Compound & Method & Remark & Thermochemical onset at 0 K [eV] \\
\hline
the gas-phase dissociative ionization e⁻ + ZrCpMe2 → ZrCpMe + CH3⁺ + 2 e⁻ & B2GP-PLYP-D3(BJ)//ωB97X-D3(BJ) & not checked against measurements & 12.74 \\
gas-phase dissociative electron attachment e⁻ + TaCl3(OiPr) → TaCl2(OiPr)⁻ + Cl & r2SCAN-D4//ωB97X-D3(BJ) & not checked against measurements & 3.75 \\
gas-phase EI fragmentation GeH$_3$I + e⁻ → [GeH$_2$I]⁺ + H + 2e⁻ & r2SCAN-D4//ωB97X-D3(BJ) & not checked against measurements & 11.10 \\
electron-impact fragmentation of CoHCl$_2$ gas into the cation CoCl$_2$⁺ and the atomic anion H⁻ & r2SCAN-D4//ωB97X-D3(BJ) & not checked against measurements & 10.85 \\